HSE predicts that Cd on Ga's site next to P on N's site in wurtzite GaN in P63mc (in its lowest form at each charge) (remark: not checked against measurements) has a change in defect formation energy at -1.5% volumetric strain under hydrostatic deformation, charge state 0 of 398 meV, a change in defect formation energy at +1.5% volumetric strain under hydrostatic deformation, charge state 0 of -388 meV, a ΔE_form (-2% biaxial strain, (001) plane, q = 0) of 692 meV, a ΔE_form (+2% biaxial strain, (001) plane, q = 0) of -717 meV, a strain-induced shift in formation energy for the lowest-energy defect orientation, uniaxial stress along [100], -1% strain, q = 0 of 85 meV and a strain-induced shift in formation energy for the lowest-energy defect orientation, uniaxial stress along [100], +1% strain, q = 0 of -177 meV.
HSE predicts that a zinc substitutional on aluminum adjacent to a beryllium substitutional on aluminum in AlN (lowest formation energy configuration for each q) (remark: the pair may not be bound; not checked against measurements) has an E_f(strained) − E_f(unstrained) for q = -2 at E_F = E_VBM, hydrostatic ΔV/V_0 = -1.5% of 9 meV, an E_f(strained) − E_f(unstrained) for q = -2 at E_F = E_VBM, hydrostatic ΔV/V_0 = +1.5% of -16 meV, an E_form(ε_biax = -2%) − E_form(ε_biax = 0), (001) plane, q = -2, E_F = E_V of 344 meV, an E_form(ε_biax = +2%) − E_form(ε_biax = 0), (001) plane, q = -2, E_F = E_V of -435 meV, a change in defect formation energy at -1% strain under uniaxial stress along [100] for charge state -2, most favorable orientation, Fermi level at the VBM of 74 meV and a change in defect formation energy at +1% strain under uniaxial stress along [100] for charge state -2, most favorable orientation, Fermi level at the VBM of -81 meV.
HSE predicts that F on O's site next to Y on Ge's site in α-quartz GeO2 in P3121 (in its lowest form at each charge) (remark: not checked against measurements) has a change in defect formation energy at -1.5% volumetric strain under hydrostatic deformation, charge state 0 of 80 meV, a change in defect formation energy at +1.5% volumetric strain under hydrostatic deformation, charge state 0 of -85 meV, a ΔE_form (-2% biaxial strain, (001) plane, q = 0) of 140 meV, a ΔE_form (+2% biaxial strain, (001) plane, q = 0) of -180 meV, a strain-induced shift in formation energy for the lowest-energy defect orientation, uniaxial stress along [100], -1% strain, q = 0 of -10 meV and a strain-induced shift in formation energy for the lowest-energy defect orientation, uniaxial stress along [100], +1% strain, q = 0 of -61 meV.
HSE gives an interstitial hydrogen atom adjacent to a germanium vacancy in Ge (lowest formation energy configuration for each q) a change in defect formation energy at -1.5% volumetric strain under hydrostatic deformation, charge state 0 of -73 meV, a change in defect formation energy at +1.5% volumetric strain under hydrostatic deformation, charge state 0 of 54 meV, a change in defect formation energy at -2% biaxial strain in the (001) plane, most favorable orientation, charge state 0 of -364 meV, a change in defect formation energy at +2% biaxial strain in the (001) plane, most favorable orientation, charge state 0 of -28 meV, a strain-induced shift in formation energy for the lowest-energy defect orientation, uniaxial stress along [110], -1% strain, q = 0 of -152 meV and a strain-induced shift in formation energy for the lowest-energy defect orientation, uniaxial stress along [110], +1% strain, q = 0 of -19 meV.
RPBE gives germanium on a lattice site in bcc Fe (remark: this method missed its lab check) a formation energy change ΔE_form for a -1.5% hydrostatic change in cell volume of 78 meV, a formation energy change ΔE_form for a +1.5% hydrostatic change in cell volume of -83 meV, a strain-induced change in formation energy, (110) biaxial strain of -2% of 122 meV, a strain-induced change in formation energy, (110) biaxial strain of +2% of -117 meV, a strain-induced shift in formation energy, uniaxial stress along [100], ε = -1% of 15 meV and a strain-induced shift in formation energy, uniaxial stress along [100], ε = +1% of -18 meV.
HSE predicts that a chromium substitutional on gallium in AsGa (lowest formation energy configuration for each q) has a change in defect formation energy at -1.5% volumetric strain under hydrostatic deformation, charge state 0 of 8 meV, a change in defect formation energy at +1.5% volumetric strain under hydrostatic deformation, charge state 0 of -9 meV, a change in defect formation energy at -2% biaxial strain in the (001) plane, most favorable orientation, charge state 0 of -113 meV, a change in defect formation energy at +2% biaxial strain in the (001) plane, most favorable orientation, charge state 0 of -90 meV, a strain-induced shift in formation energy for the lowest-energy defect orientation, uniaxial stress along [110], -1% strain, q = 0 of -17 meV and a strain-induced shift in formation energy for the lowest-energy defect orientation, uniaxial stress along [110], +1% strain, q = 0 of -55 meV.
HSE predicts that a lanthanum substitutional on aluminum adjacent to a gallium substitutional on aluminum in corundum (Al₂O₃) (lowest formation energy configuration for each q) (remark: not checked against measurements) has a change in defect formation energy at -1.5% volumetric strain under hydrostatic deformation, charge state 0 of 510 meV, a change in defect formation energy at +1.5% volumetric strain under hydrostatic deformation, charge state 0 of -497 meV, a ΔE_form (-2% biaxial strain, (001) plane, q = 0) of 1438 meV, a ΔE_form (+2% biaxial strain, (001) plane, q = 0) of -1337 meV, a strain-induced shift in formation energy for the lowest-energy defect orientation, uniaxial stress along [100], -1% strain, q = 0 of 242 meV and a strain-induced shift in formation energy for the lowest-energy defect orientation, uniaxial stress along [100], +1% strain, q = 0 of -245 meV.
HSE gives a strontium substitutional on hafnium adjacent to a lanthanum substitutional on zirconium in ordered Hf₀.₅Zr₀.₅O₂ in Pc (ordered alloy, lowest-energy configuration for each charge state) (remark: not checked against measurements) an E_f(strained) − E_f(unstrained) for q = -1 at E_F = E_VBM, hydrostatic ΔV/V_0 = -1.5% of 587 meV, an E_f(strained) − E_f(unstrained) for q = -1 at E_F = E_VBM, hydrostatic ΔV/V_0 = +1.5% of -566 meV, an E_form(ε_biax = -2%) − E_form(ε_biax = 0), (001) plane, q = -1, E_F = E_V of 933 meV, an E_form(ε_biax = +2%) − E_form(ε_biax = 0), (001) plane, q = -1, E_F = E_V of -902 meV, a formation energy relative to the unstrained crystal at -1% strain under [100] uniaxial stress, charge -1, Fermi energy at the valence band edge of 72 meV and a formation energy relative to the unstrained crystal at +1% strain under [100] uniaxial stress, charge -1, Fermi energy at the valence band edge of -77 meV.